Computed values

amorphous-phase GeSe₂, reaction Se-Se + CH3OH → Se-OCH3 + H-Se of one molecule with one Se-Se bond, at one 2.36 Å bond picked for a low transition state, with the attacked Se bonded to 1 Ge and 1 Se, and the leaving Se to 1 Se and 1 Ge at an angle of 101° to the bond, before the molecule comes by r²SCAN+rVV10 (remark: a learned potential made the glass) => Bader charge on the attacked Se atom -0.23 e, atoms-in-molecules (AIM) net charge of the leaving selenium -0.23 e